According to DD-RSH-CAM, Pb2CdTeO6 (space group P2_1/c, #14) has a calculated Eg (DD-RSH-CAM) of 4.17 eV.
At the DD-RSH-CAM level, In2AlP3 (space group I-4m2) shows a calculated Eg (DD-RSH-CAM) of 2.19 eV.
At the DD-RSH-CAM level, Mg(SCN)2 (space group C2/c, #15) shows a calculated Eg (DD-RSH-CAM) of 5.89 eV.
At the DD-RSH-CAM level, Ga2SiTe (space group I-42d, #122) shows a calculated Eg (DD-RSH-CAM) of 1.39 eV.